{"formula": "InGaSTe", "sg": "Pm, no. 6", "case": "(001) plane strained biaxially by -2%", "xc": "DFT (PBEsol)", "remark": "without LO-TO splitting", "top zone-centre optical mode [cm⁻¹]": 315}
{"formula": "Zn4SSe2Te", "sg": "Cm", "xc": "r2SCAN meta-GGA", "ΔEf [eV atom⁻¹]": -0.79}